Relaxed structures from a DFT study of Ni on Ge's site in GeSi3 (P-4m2)

They can include metastable forms and reference structures, such as a clean host or a free molecule. Learned potentials proposed many of the starting structures, and made any amorphous part.

A periodic cell (Ge11NiSi36, charge +2), relaxed in r2SCAN with forces of up to 0.13 eV/Å left:
48
Lattice="-3.8855 -7.7711 -5.4926 3.8855 -7.7711 5.4926 -7.7711 3.8855 5.4926" pbc="T T T"
Ni -3.865 -7.783 -5.375
Si -5.834 -5.848 -2.756
Si -1.946 -11.648 -1.375
Si -5.824 -7.78 -1.401
Si -1.96 -7.786 -1.39
Si -5.863 -3.886 -1.402
Si -1.984 -3.901 -1.412
Ge -3.889 -11.643 0.019
Ge -3.9 -7.778 0.018
Ge -7.845 -3.9 0.017
Ge -3.916 -3.897 0.005
Si -0.024 -13.627 1.341
Si -0.006 -1.943 1.348
Si -3.899 -9.72 1.439
Si -7.773 -5.844 1.412
Si -3.882 -5.836 1.412
Si -7.774 -1.938 1.4
Si -3.885 -1.947 1.399
Si 0.018 -9.685 1.465
Si 0.021 -5.849 1.451
Si -9.73 -5.822 2.721
Si -5.823 -5.824 2.744
Si -9.731 -1.983 2.707
Si -5.83 -1.954 2.729
Si -1.942 -1.933 2.72
Si -5.867 -9.707 2.772
Si -1.943 -9.714 2.761
Si -1.934 -5.825 2.75
Si -5.802 -7.762 4.096
Si -1.893 -7.767 4.097
Si -5.821 -3.885 4.087
Si -1.922 -3.884 4.088
Si -5.834 -0.014 4.077
Si -6.011 -11.65 4.169
Si 2.14 -7.748 4.204
Ge -7.785 -0.033 5.446
Ge -3.848 -7.774 5.489
Ge 0.072 -7.756 5.526
Ge -7.749 -7.742 5.477
Ge -7.763 -3.886 5.476
Ge -3.876 -3.874 5.479
Ge -3.894 0.007 5.476
Si -3.883 -5.822 6.882
Si -0.019 -5.799 6.933
Si -3.881 -1.936 6.883
Si -5.78 -5.824 8.271
Si -1.992 -5.825 8.262
Si -5.781 -1.923 8.264

A periodic cell (Ge11NiSi36, charge +1, atomic moments summing to 0.6 μB), relaxed in r2SCAN with forces of up to 0.12 eV/Å left:
48
Lattice="-3.8855 -7.7711 -5.4926 3.8855 -7.7711 5.4926 -7.7711 3.8855 5.4926" pbc="T T T"
Ni -3.851 -7.772 -5.418
Si -1.956 -9.705 -2.731
Si -5.833 -5.836 -2.727
Si -1.954 -5.841 -2.737
Si -1.929 -11.664 -1.382
Si -5.839 -7.77 -1.378
Si -1.945 -7.774 -1.37
Si -5.889 -3.881 -1.382
Si -1.983 -3.88 -1.385
Ge -3.871 -11.658 0.016
Ge -3.897 -7.768 0.022
Ge -7.897 -3.888 0.012
Ge -3.928 -3.881 0.026
Ge -0.021 -3.841 -0.006
Si -0.016 -13.7 1.413
Si -3.886 -9.722 1.419
Si 0.023 -9.726 1.442
Si -7.798 -5.831 1.411
Si -3.887 -5.83 1.421
Si 0.021 -5.822 1.438
Si -7.793 -1.936 1.403
Si -3.881 -1.934 1.419
Si -0.012 -1.848 1.411
Si -5.856 -9.711 2.729
Si -5.841 -5.825 2.743
Si -5.844 -1.94 2.735
Si -1.935 -9.725 2.754
Si -1.929 -5.826 2.755
Si -1.944 -1.934 2.761
Si -6.046 -11.656 4.089
Si -5.809 -7.78 4.077
Si -1.866 -7.778 4.087
Si 2.182 -7.768 4.138
Si -5.826 -3.883 4.083
Si -1.92 -3.891 4.099
Si -5.858 0.008 4.078
Ge -7.742 -7.823 5.494
Ge -3.842 -7.791 5.464
Ge 0.124 -7.769 5.503
Ge -7.758 -3.886 5.496
Ge -3.88 -3.882 5.477
Ge -3.916 0.016 5.48
Si -3.885 -5.846 6.857
Si 0.006 -5.821 6.916
Si -3.888 -1.931 6.864
Si -5.784 -5.839 8.245
Si -1.975 -5.834 8.217
Si -5.785 -1.932 8.249

A periodic cell (Ge23NiSi72, charge +1, atomic moments summing to 0.5 μB), relaxed in r2SCAN:
96
Lattice="7.7711 0 -10.9852 3.8855 11.6566 -5.4926 7.7711 3.8855 10.9852" pbc="T T T"
Si 9.736 7.778 -12.405
Si 9.712 11.664 -12.376
Si 13.604 11.668 -12.368
Ni 7.798 0.057 -10.978
Ge 7.773 3.828 -10.989
Ge 11.655 7.773 -10.989
Ge 11.653 11.655 -10.977
Si 7.766 1.827 -9.576
Si 7.774 5.797 -9.587
Si 11.659 5.829 -9.583
Si 7.773 9.705 -9.591
Si 11.652 9.715 -9.579
Si 15.553 13.606 -9.579
Si 5.822 1.942 -8.227
Si 9.708 1.938 -8.231
Si 5.826 5.825 -8.236
Si 9.711 5.821 -8.244
Si 9.704 9.707 -8.237
Si 13.594 9.708 -8.243
Si 13.611 13.597 -8.242
Si 5.827 3.882 -6.882
Si 9.703 3.891 -6.89
Si 5.822 7.769 -6.891
Si 9.712 7.762 -6.889
Si 13.598 7.767 -6.904
Si 5.668 11.611 -6.893
Si 9.66 11.653 -6.897
Si 13.586 11.653 -6.9
Ge 7.769 3.885 -5.486
Ge 11.656 3.878 -5.499
Ge 7.767 7.765 -5.496
Ge 11.67 7.756 -5.488
Ge 7.672 11.652 -5.492
Ge 11.627 11.651 -5.502
Ge 15.534 11.653 -5.498
Si 3.877 9.859 -4.162
Si 3.877 1.931 -4.071
Si 7.77 1.945 -4.081
Si 3.887 5.85 -4.079
Si 7.774 5.83 -4.084
Si 11.672 5.807 -4.076
Si 7.762 9.711 -4.093
Si 11.652 9.711 -4.096
Si 15.544 9.704 -4.099
Si 11.654 13.597 -4.1
Si 15.546 13.602 -4.101
Si 9.712 9.708 -2.755
Si 13.602 9.698 -2.761
Si 17.48 9.72 -2.753
Si 5.813 9.758 -2.771
Si 9.711 13.594 -2.762
Si 13.599 13.593 -2.765
Si 17.488 13.639 -2.772
Si 5.821 1.939 -2.743
Si 5.829 5.833 -2.745
Si 9.728 5.819 -2.75
Si 13.644 5.801 -2.732
Si 13.791 3.834 -1.376
Si 1.947 3.872 -1.399
Si 5.842 3.886 -1.399
Si 9.767 3.883 -1.407
Si 5.812 7.79 -1.419
Si 9.716 7.768 -1.409
Si 13.61 7.755 -1.405
Si 13.609 11.646 -1.426
Si 9.714 11.654 -1.415
Ge 3.893 3.886 -0.003
Ge 7.805 3.885 -0.005
Ge 11.763 3.881 -0.014
Ge 7.771 7.786 -0.019
Ge 11.661 7.766 -0.011
Ge 11.667 11.639 -0.031
Ge 15.544 11.648 -0.024
Ge 7.789 11.653 0.005
Si 3.868 1.941 1.402
Si 7.776 5.837 1.388
Si 11.675 5.823 1.392
Si 7.775 9.718 1.407
Si 11.665 9.713 1.392
Si 11.662 13.58 1.368
Si 5.834 5.823 2.735
Si 9.724 5.825 2.73
Si 9.726 9.702 2.739
Si 9.744 13.578 2.733
Si 13.583 13.584 2.728
Si 5.824 3.882 4.079
Si 9.718 3.882 4.072
Si 9.727 7.766 4.082
Si 9.712 11.646 4.09
Ge 7.773 3.876 5.471
Ge 11.645 3.883 5.496
Ge 7.773 7.771 5.467
Ge 11.643 7.782 5.507
Ge 11.647 11.721 5.499
Si 7.772 5.831 6.866
Si 9.675 5.818 8.244

A periodic cell (Ge23NiSi72, charge +1, atomic moments summing to 0.6 μB), relaxed in r2SCAN:
96
Lattice="7.7711 0 -10.9852 3.8855 11.6566 -5.4926 7.7711 3.8855 10.9852" pbc="T T T"
Si 9.718 9.733 -13.736
Si 9.724 7.773 -12.394
Si 9.709 11.655 -12.372
Si 13.609 11.66 -12.366
Ni 7.788 0.031 -10.981
Ge 7.776 3.803 -10.986
Ge 11.655 7.77 -10.984
Ge 11.658 11.654 -10.975
Si 7.759 1.807 -9.576
Si 7.771 5.789 -9.584
Si 11.655 5.822 -9.585
Si 7.769 9.703 -9.583
Si 11.653 9.709 -9.578
Si 15.551 13.607 -9.579
Si 5.822 1.93 -8.227
Si 9.71 1.926 -8.234
Si 9.711 5.82 -8.242
Si 9.705 9.708 -8.235
Si 13.597 9.713 -8.241
Si 13.61 13.599 -8.236
Si 5.836 3.886 -6.89
Si 9.704 3.881 -6.897
Si 5.824 7.77 -6.9
Si 9.715 7.761 -6.894
Si 13.599 7.765 -6.908
Si 5.668 11.637 -6.9
Si 9.66 11.653 -6.899
Si 13.585 11.653 -6.899
Ge 7.772 3.884 -5.484
Ge 11.659 3.88 -5.501
Ge 7.77 7.765 -5.497
Ge 11.666 7.764 -5.494
Ge 11.626 11.649 -5.499
Ge 7.674 11.651 -5.497
Ge 15.536 11.653 -5.496
Si 3.883 1.949 -4.086
Si 7.774 1.94 -4.084
Si 7.778 5.828 -4.086
Si 11.667 5.814 -4.092
Si 3.886 5.87 -4.087
Si 7.759 9.71 -4.097
Si 11.653 9.705 -4.096
Si 15.545 9.704 -4.1
Si 3.885 9.872 -4.121
Si 11.656 13.592 -4.102
Si 15.553 13.598 -4.098
Si 13.631 5.822 -2.752
Si 9.709 9.71 -2.756
Si 13.604 9.704 -2.757
Si 9.71 13.594 -2.76
Si 13.603 13.596 -2.759
Si 5.824 1.943 -2.744
Si 5.832 5.838 -2.749
Si 9.73 5.825 -2.747
Si 5.825 9.741 -2.749
Si 17.482 9.714 -2.749
Si 1.949 3.873 -1.407
Si 5.845 3.888 -1.407
Si 9.768 3.884 -1.407
Si 13.774 3.877 -1.387
Si 5.817 7.779 -1.41
Si 9.714 7.769 -1.41
Si 13.606 7.759 -1.407
Si 13.606 11.647 -1.419
Si 9.711 11.651 -1.418
Ge 3.895 3.884 -0.003
Ge 7.806 3.885 -0.005
Ge 11.756 3.883 -0.006
Ge 7.77 7.779 -0.011
Ge 11.661 7.765 -0.008
Ge 11.659 11.639 -0.024
Ge 15.541 11.633 -0.01
Ge 7.791 11.656 0.014
Si 3.871 1.937 1.394
Si 7.773 5.828 1.389
Si 11.669 5.823 1.394
Si 7.774 9.71 1.406
Si 11.661 9.707 1.392
Si 11.658 13.581 1.369
Si 5.831 5.825 2.735
Si 9.719 5.827 2.732
Si 9.723 9.715 2.739
Si 13.597 9.704 2.744
Si 9.744 13.599 2.742
Si 13.581 13.585 2.73
Si 5.825 3.879 4.074
Si 9.715 3.881 4.074
Si 9.723 7.771 4.075
Si 9.712 11.659 4.084
Ge 7.771 3.879 5.475
Ge 11.646 3.883 5.497
Ge 7.775 7.774 5.469
Ge 11.653 7.792 5.491
Ge 11.654 11.736 5.489
Si 7.773 5.83 6.864
Si 9.691 5.822 8.23

A periodic cell (Ge11NiSi36, charge +2), relaxed in HSE06 with forces of up to 0.11 eV/Å left:
48
Lattice="-3.8855 -7.7711 -5.4926 3.8855 -7.7711 5.4926 -7.7711 3.8855 5.4926" pbc="T T T"
Ni -3.864 -7.781 -5.365
Si -5.845 -5.855 -2.758
Si -1.952 -11.645 -1.38
Si -5.825 -7.778 -1.393
Si -1.961 -7.786 -1.386
Si -5.869 -3.891 -1.405
Si -1.992 -3.904 -1.418
Ge -3.891 -11.64 0.018
Ge -3.899 -7.778 0.022
Ge -7.849 -3.899 0.023
Ge -3.921 -3.893 0.002
Si -0.027 -13.605 1.349
Si -3.898 -9.721 1.438
Si -7.772 -5.844 1.409
Si -3.88 -5.832 1.405
Si -3.883 -1.951 1.402
Si -0.013 -1.966 1.353
Si -7.767 -1.938 1.401
Si 0.018 -9.686 1.472
Si 0.024 -5.849 1.455
Si -9.729 -5.813 2.717
Si -5.821 -5.822 2.739
Si -1.935 -5.822 2.749
Si -9.726 -1.99 2.704
Si -5.826 -1.959 2.733
Si -1.946 -1.926 2.728
Si -5.866 -9.702 2.775
Si -1.946 -9.716 2.766
Si -5.793 -7.755 4.092
Si -1.886 -7.764 4.095
Si -5.82 -3.89 4.087
Si -1.923 -3.884 4.087
Si -5.826 -0.017 4.072
Si -6.003 -11.649 4.164
Si 2.131 -7.751 4.207
Ge -7.784 -0.037 5.427
Ge -3.843 -7.779 5.489
Ge 0.07 -7.76 5.537
Ge -7.748 -7.735 5.463
Ge -7.761 -3.887 5.477
Ge -3.877 -3.871 5.48
Ge -3.895 0.006 5.482
Si -3.883 -5.824 6.872
Si -0.027 -5.796 6.929
Si -3.876 -1.937 6.883
Si -5.773 -5.825 8.271
Si -2 -5.827 8.263
Si -5.773 -1.922 8.266

A periodic cell (Ge11NiSi36, charge +1, net moment 1 μB), relaxed in HSE06:
48
Lattice="-3.8855 -7.7711 -5.4926 3.8855 -7.7711 5.4926 -7.7711 3.8855 5.4926" pbc="T T T"
Ni -3.855 -7.769 -5.417
Si -1.949 -9.706 -2.727
Si -5.845 -5.835 -2.72
Si -1.946 -5.841 -2.733
Si -1.933 -11.668 -1.381
Si -5.838 -7.77 -1.375
Si -1.939 -7.774 -1.371
Si -5.9 -3.879 -1.377
Si -1.981 -3.877 -1.383
Ge -3.876 -11.657 0.015
Ge -3.891 -7.766 0.019
Ge -7.915 -3.889 0.009
Ge -3.932 -3.881 0.021
Ge -0.012 -3.827 -0.014
Si -0.017 -13.691 1.434
Si -3.881 -9.719 1.414
Si 0.02 -9.734 1.441
Si -7.795 -5.826 1.411
Si -3.885 -5.828 1.415
Si 0.016 -5.813 1.433
Si -7.79 -1.94 1.4
Si -3.88 -1.937 1.416
Si -0.014 -1.852 1.429
Si -5.853 -9.704 2.724
Si -5.837 -5.827 2.743
Si -5.842 -1.944 2.735
Si -1.936 -9.724 2.758
Si -1.931 -5.826 2.756
Si -1.952 -1.936 2.771
Si -6.046 -11.652 4.073
Si -5.802 -7.779 4.079
Si -1.857 -7.777 4.092
Si 2.178 -7.767 4.12
Si -5.83 -3.886 4.082
Si -1.929 -3.896 4.106
Si -5.848 0.005 4.074
Ge -7.741 -7.832 5.487
Ge -3.836 -7.794 5.465
Ge 0.134 -7.774 5.506
Ge -7.757 -3.887 5.502
Ge -3.89 -3.884 5.484
Ge -3.912 0.02 5.485
Si -3.884 -5.85 6.855
Si 0.004 -5.822 6.909
Si -3.886 -1.93 6.861
Si -5.784 -5.843 8.241
Si -1.975 -5.837 8.217
Si -5.787 -1.928 8.24

A periodic cell (Ge11NiSi36, charge -4), relaxed in DD-RSH-CAM:
48
Lattice="-3.8855 -7.7711 -5.4926 3.8855 -7.7711 5.4926 -7.7711 3.8855 5.4926" pbc="T T T"
Si -1.996 -9.73 -2.753
Si -5.793 -5.789 -2.732
Si -1.984 -5.763 -2.716
Si -1.93 -11.674 -1.422
Si -5.829 -7.761 -1.433
Si -1.941 -7.755 -1.446
Si -5.824 -3.869 -1.376
Si -1.889 -3.846 -1.386
Ge -3.875 -11.667 0.011
Ge -7.757 -7.767 0.019
Ge -3.876 -7.756 -0.01
Ge -0.025 -7.755 0.006
Ge -7.785 -3.856 -0.006
Ge -3.853 -3.855 0.018
Ge -0.033 -11.712 0.064
Ge 0.018 -3.794 0.075
Si 0.017 -1.74 1.308
Si 0.007 -13.708 1.403
Si -3.892 -9.693 1.391
Si 0.003 -9.724 1.374
Si -7.792 -5.805 1.409
Si -3.889 -5.821 1.407
Si 0.009 -5.793 1.382
Si -7.804 -1.929 1.425
Si -3.873 -1.906 1.413
Si -1.881 -1.943 2.726
Si -5.805 -9.757 2.772
Si -1.941 -9.712 2.751
Si 1.916 -9.685 2.755
Si 1.91 -5.882 2.778
Si -5.843 -5.841 2.769
Si -1.936 -5.823 2.757
Si -5.832 -1.919 2.759
Si -5.896 -11.666 4.145
Si -5.872 -7.797 4.095
Si -1.965 -7.773 4.089
Si 2.027 -7.8 4.129
Si -5.832 -3.877 4.088
Si -1.947 -3.869 4.078
Si -5.831 0.024 4.096
Ni -7.776 -11.531 5.398
Ge 0.025 -7.775 5.437
Ge -3.914 -7.765 5.502
Ge -3.881 -3.891 5.52
Si 0.021 -5.864 6.888
Si -3.881 -5.837 6.927
Si -3.894 -1.942 6.925
Si -1.899 -5.792 8.259

A periodic cell (Ge11NiSi36, charge +2), relaxed in DD-RSH-CAM with forces of up to 0.10 eV/Å left:
48
Lattice="-3.8855 -7.7711 -5.4926 3.8855 -7.7711 5.4926 -7.7711 3.8855 5.4926" pbc="T T T"
Ni -3.855 -7.783 -5.345
Si -5.841 -5.848 -2.757
Si -1.951 -11.65 -1.386
Si -5.827 -7.779 -1.405
Si -1.962 -7.784 -1.401
Si -5.865 -3.886 -1.406
Si -1.988 -3.901 -1.427
Ge -3.888 -11.643 0.022
Ge -3.898 -7.775 0.015
Ge -7.853 -3.903 0.017
Ge -3.914 -3.894 0.002
Si -0.03 -13.586 1.351
Si -3.898 -9.717 1.44
Si -7.772 -5.843 1.417
Si -3.879 -5.833 1.412
Si -0.016 -1.99 1.361
Si -7.772 -1.941 1.401
Si -3.886 -1.946 1.398
Si 0.019 -9.679 1.477
Si 0.025 -5.854 1.462
Si -9.733 -5.818 2.716
Si -5.82 -5.822 2.743
Si -9.733 -1.984 2.699
Si -5.829 -1.956 2.728
Si -1.949 -1.932 2.724
Si -5.866 -9.711 2.773
Si -1.946 -9.716 2.763
Si -1.934 -5.824 2.752
Si -5.795 -7.761 4.083
Si -1.892 -7.767 4.093
Si -5.819 -3.885 4.081
Si -1.922 -3.886 4.086
Si -5.827 -0.016 4.065
Si -6.005 -11.648 4.165
Si 2.148 -7.75 4.215
Ge -7.785 -0.046 5.425
Ge -3.849 -7.775 5.491
Ge 0.076 -7.757 5.522
Ge -7.748 -7.725 5.462
Ge -7.764 -3.885 5.471
Ge -3.876 -3.874 5.486
Ge -3.895 0.007 5.482
Si -3.884 -5.824 6.888
Si -0.024 -5.802 6.935
Si -3.882 -1.936 6.891
Si -5.777 -5.815 8.277
Si -1.994 -5.82 8.267
Si -5.778 -1.932 8.273

A periodic cell (Ge11NiSi36, charge +2), relaxed in DD-RSH-CAM:
48
Lattice="-3.8855 -7.7711 -5.4926 3.8855 -7.7711 5.4926 -7.7711 3.8855 5.4926" pbc="T T T"
Ni -3.886 -7.807 -5.336
Si -5.849 -5.824 -2.727
Si -1.944 -11.674 -1.369
Si -5.825 -7.772 -1.391
Si -1.951 -7.775 -1.393
Si -5.855 -3.873 -1.374
Si -1.969 -3.873 -1.395
Ge -3.891 -11.647 0.014
Ge -3.888 -7.768 0.006
Ge -7.828 -3.888 0.016
Ge -3.898 -3.885 0.01
Si -3.883 -9.71 1.417
Si 0 -9.695 1.445
Si -7.775 -5.84 1.408
Si -3.886 -5.829 1.408
Si 0.005 -5.841 1.438
Si -7.773 -1.933 1.406
Si -3.882 -1.943 1.405
Si -0.009 -13.474 1.488
Si -0.007 -2.124 1.517
Si -5.839 -9.698 2.739
Si -5.828 -5.827 2.734
Si -1.945 -5.82 2.745
Si -5.827 -1.947 2.727
Si -1.948 -9.718 2.761
Si -9.7 -5.84 2.763
Si -1.966 -1.951 2.766
Si -9.701 -1.945 2.752
Si -5.88 -11.648 4.07
Si -5.802 -7.764 4.076
Si -1.918 -7.767 4.087
Si 1.987 -7.759 4.076
Si -5.821 -3.887 4.071
Si -1.947 -3.906 4.116
Si -5.812 -0.004 4.059
Ge -7.763 -0.019 5.426
Ge -3.866 -7.778 5.481
Ge 0.041 -7.768 5.498
Ge -7.746 -7.75 5.46
Ge -7.756 -3.883 5.47
Ge -3.897 -3.881 5.493
Ge -3.893 0.005 5.483
Si -3.885 -5.836 6.879
Si -0.003 -5.82 6.908
Si -3.877 -1.935 6.885
Si -5.801 -5.837 8.229
Si -1.966 -5.827 8.226
Si -5.801 -1.916 8.227

A periodic cell (Ge11NiSi36, charge +1, net moment 1 μB), relaxed in DD-RSH-CAM:
48
Lattice="-3.8855 -7.7711 -5.4926 3.8855 -7.7711 5.4926 -7.7711 3.8855 5.4926" pbc="T T T"
Ni -3.877 -7.757 -5.366
Si -1.923 -9.73 -2.691
Si -5.854 -5.805 -2.695
Si -1.913 -5.8 -2.69
Si -1.933 -11.692 -1.377
Si -5.833 -7.766 -1.379
Si -1.93 -7.767 -1.375
Si -1.968 -3.848 -1.359
Si -5.89 -3.862 -1.347
Ge -3.876 -11.663 0.014
Ge -3.882 -7.758 0.005
Ge -7.895 -3.883 0.005
Ge -3.916 -3.877 0.032
Si -3.875 -9.709 1.396
Si 0.007 -9.742 1.421
Si -7.798 -5.832 1.408
Si -3.89 -5.83 1.421
Si 0.003 -5.81 1.421
Si -7.793 -1.931 1.4
Si -3.88 -1.928 1.418
Si 0.003 -13.512 1.567
Si 0 -2.007 1.552
Si -5.834 -9.717 2.696
Si -1.942 -9.732 2.747
Si -5.845 -5.83 2.737
Si -5.843 -1.936 2.728
Si -1.938 -5.823 2.751
Si -1.966 -1.958 2.796
Si -5.954 -11.661 4.018
Si 2.073 -7.777 4.027
Si -5.812 -7.792 4.056
Si -1.886 -7.782 4.079
Si -5.824 -3.885 4.072
Si -1.944 -3.91 4.126
Si -5.842 0.015 4.062
Ge -3.857 -7.792 5.448
Ge -7.742 -7.827 5.47
Ge 0.108 -7.782 5.463
Ge -7.749 -3.885 5.495
Ge -3.899 -3.895 5.495
Ge -3.91 0.014 5.476
Ge -7.77 0.056 5.476
Si -3.886 -5.864 6.859
Si 0.021 -5.845 6.89
Si -3.889 -1.93 6.863
Si -5.807 -5.853 8.207
Si -1.948 -5.837 8.187
Si -5.81 -1.931 8.21

A periodic cell (Ge11NiSi36), relaxed in DD-RSH-CAM:
48
Lattice="-3.8855 -7.7711 -5.4926 3.8855 -7.7711 5.4926 -7.7711 3.8855 5.4926" pbc="T T T"
Si -1.964 -9.72 -2.704
Si -5.891 -5.799 -2.668
Si -1.955 -5.791 -2.681
Si -1.919 -11.672 -1.378
Si -5.85 -7.765 -1.375
Si -1.927 -7.762 -1.385
Si -5.891 -3.858 -1.345
Si -1.944 -3.857 -1.347
Ge -3.873 -11.669 0.011
Ge 0.018 -11.737 0.037
Ge -3.881 -7.756 -0.002
Ge 0.006 -7.769 0.028
Ge -7.888 -3.876 0.014
Ge -3.913 -3.87 0.038
Ge 0.009 -3.799 0.035
Si -3.861 -9.704 1.382
Si 0.019 -9.743 1.423
Si -7.821 -5.832 1.409
Si -3.898 -5.832 1.419
Si 0.01 -5.798 1.42
Si -7.823 -1.935 1.416
Si -3.889 -1.928 1.432
Si -0.021 -1.85 1.461
Si -0.058 -13.614 1.571
Si -5.814 -9.711 2.684
Si -5.862 -5.847 2.742
Si -5.859 -1.955 2.743
Si -1.934 -9.723 2.755
Si -1.939 -5.819 2.753
Si -1.952 -1.942 2.787
Si -5.844 -11.706 3.904
Si -5.832 -7.805 4.074
Si -1.889 -7.774 4.079
Si 2.083 -7.787 4.072
Si -5.845 -3.904 4.08
Si -1.943 -3.893 4.112
Si -5.854 -0.002 4.07
Ni -7.599 -11.551 5.529
Ge -3.865 -7.802 5.456
Ge 0.11 -7.801 5.459
Ge -3.902 -3.896 5.491
Ge -3.921 0 5.494
Si -3.897 -5.867 6.854
Si 0.025 -5.868 6.865
Si -3.895 -1.943 6.88
Si -1.932 -5.891 8.146
Si -5.8 -5.848 8.238
Si -5.813 -1.94 8.247

A periodic cell (Ge11NiSi36, charge -2), relaxed in DD-RSH-CAM with forces of up to 0.14 eV/Å left:
48
Lattice="-3.8855 -7.7711 -5.4926 3.8855 -7.7711 5.4926 -7.7711 3.8855 5.4926" pbc="T T T"
Si -3.925 -6.146 -4.086
Si -1.954 -9.702 -2.74
Si -5.819 -5.83 -2.735
Si -1.981 -5.832 -2.749
Si -1.934 -11.675 -1.434
Si -5.854 -7.764 -1.381
Si -1.921 -7.767 -1.396
Si -5.819 -3.878 -1.4
Si -1.925 -3.857 -1.426
Ge -0.021 -11.837 0.027
Ge -3.882 -7.775 0.003
Ge 0.005 -7.767 0.015
Ge -7.79 -3.884 -0.046
Ge -3.868 -3.872 0
Ge 0.004 -3.713 0.014
Si 0.017 -9.781 1.39
Si -3.899 -9.73 1.402
Si -7.781 -5.808 1.404
Si -3.89 -5.828 1.405
Si 0.001 -5.755 1.376
Si -7.793 -1.958 1.398
Si -3.87 -1.916 1.399
Si 0.048 -1.615 1.364
Si -1.936 -9.72 2.732
Si 1.907 -5.857 2.747
Si -1.94 -5.814 2.737
Si -5.834 -1.933 2.737
Si -1.891 -1.899 2.721
Si -5.822 -9.785 2.769
Si 1.937 -9.67 2.751
Si -5.843 -5.848 2.756
Si -5.856 -7.82 4.083
Si -1.945 -7.771 4.074
Si 2.047 -7.749 4.144
Si -5.829 -3.885 4.078
Si -1.935 -3.86 4.06
Si -5.831 0.021 4.079
Si -5.929 -11.711 4.153
Ge 0.029 -7.777 5.43
Ge -3.899 -7.777 5.482
Ge -3.876 -3.889 5.486
Ge 0.011 -3.899 5.476
Ge -3.902 -0.009 5.528
Si 0.014 -5.855 6.875
Si -3.882 -5.838 6.903
Si -3.895 -1.961 6.924
Si -1.907 -5.809 8.22
Ni -3.886 -3.861 10.895

A periodic cell (Ge11NiSi36, charge -2, net moment 2 μB), relaxed in DD-RSH-CAM with forces of up to 0.12 eV/Å left:
48
Lattice="-3.8855 -7.7711 -5.4926 3.8855 -7.7711 5.4926 -7.7711 3.8855 5.4926" pbc="T T T"
Si -1.991 -9.733 -2.749
Si -5.819 -5.811 -2.738
Si -1.986 -5.789 -2.745
Si -1.934 -11.674 -1.417
Si -5.833 -7.769 -1.412
Si -1.929 -7.759 -1.442
Si -5.817 -3.88 -1.39
Si -1.91 -3.866 -1.398
Ge -0.026 -11.706 0.041
Ge -3.865 -7.755 -0.025
Ge -0.015 -7.775 0.003
Ge -7.761 -3.87 -0.01
Ge -3.862 -3.873 0.004
Ge 0.002 -3.844 0.048
Si -0.025 -13.683 1.4
Si -3.875 -9.696 1.37
Si 0.005 -9.733 1.384
Si -7.803 -5.818 1.404
Si -3.893 -5.826 1.402
Si 0.005 -5.822 1.387
Si -7.805 -1.937 1.409
Si -3.885 -1.932 1.408
Si -0.027 -1.861 1.39
Si -5.799 -9.713 2.715
Si -1.94 -9.715 2.739
Si -5.85 -5.837 2.749
Si -1.945 -5.833 2.745
Si -5.843 -1.928 2.745
Si 1.921 -9.692 2.758
Si 1.918 -5.871 2.764
Si -1.932 -1.958 2.756
Si -5.758 -11.653 4.009
Si -5.863 -7.789 4.09
Si -1.952 -7.778 4.088
Si 2.011 -7.788 4.129
Si -5.839 -3.883 4.082
Si -1.962 -3.893 4.095
Si -5.841 0.017 4.091
Ni -7.661 -11.651 5.431
Ge 0.024 -7.79 5.446
Ge -3.905 -7.769 5.488
Ge -3.899 -3.899 5.509
Ge 0.002 -3.898 5.49
Ge -3.888 -0.002 5.501
Si 0.016 -5.863 6.872
Si -3.899 -5.843 6.912
Si -3.899 -1.946 6.909
Si -1.91 -5.826 8.21

A periodic cell (Ge11NiSi36, charge -1, net moment 1 μB), relaxed in DD-RSH-CAM with forces of up to 0.11 eV/Å left:
48
Lattice="-3.8855 -7.7711 -5.4926 3.8855 -7.7711 5.4926 -7.7711 3.8855 5.4926" pbc="T T T"
Si -1.952 -9.721 -2.735
Si -5.865 -5.799 -2.681
Si -1.92 -5.791 -2.683
Si -1.94 -11.686 -1.423
Si -5.838 -7.772 -1.381
Si -1.932 -7.774 -1.4
Si -5.849 -3.858 -1.351
Si -1.916 -3.844 -1.369
Ge -0.009 -11.737 -0.001
Ge -3.876 -7.778 0.004
Ge -7.814 -3.878 -0.01
Ge -3.876 -3.882 0.017
Si -0.008 -9.754 1.386
Si -3.888 -9.728 1.398
Si -7.783 -5.821 1.406
Si -3.884 -5.836 1.409
Si 0.001 -5.797 1.388
Si -7.79 -1.943 1.405
Si -3.875 -1.925 1.397
Si 0.019 -1.834 1.409
Si -0.011 -13.58 1.579
Si -5.819 -9.768 2.743
Si -1.944 -9.721 2.747
Si 1.925 -9.722 2.72
Si -5.838 -5.851 2.746
Si 1.91 -5.865 2.748
Si -1.937 -5.815 2.746
Si -5.832 -1.943 2.731
Si -1.922 -1.929 2.743
Si -5.873 -11.716 4.079
Si -5.838 -7.815 4.072
Si -1.941 -7.771 4.08
Si 1.991 -7.811 4.077
Si -5.83 -3.894 4.069
Si -1.952 -3.876 4.09
Si -5.823 0 4.074
Ge 0.024 -7.785 5.431
Ni -7.769 -11.517 5.49
Ge -3.892 -7.78 5.478
Ge -7.766 -3.886 5.493
Ge -3.896 -3.897 5.496
Ge 0.007 -3.899 5.48
Ge -3.897 -0.013 5.518
Ge -7.747 0.088 5.51
Si -3.888 -5.851 6.893
Si 0.018 -5.858 6.867
Si -3.901 -1.962 6.915
Si -1.912 -5.845 8.2
